First-principles data

Nb5TlPb2Te2 (P4/mmm, tetragonal) | r2SCAN+rVV10 | E_f -0.16 eV per atom
monoclinic dysprosium(III) oxide | the Bethe-Salpeter equation (on r2SCAN's bands) | BSE binding energy of the lowest singlet exciton 0.685 eV | singlet–triplet energy gap ΔE_ST 44.8 meV | polarization-maximized oscillator strength of the lowest bright excitonic transition 0.5 per nm³ | total oscillator strength f_tot of the first bright exciton 0.15 per nm³ | energy of the first non-dark singlet exciton relative to the lowest singlet 42 meV | energy separation from S_1 to the first bright excitonic state 170 meV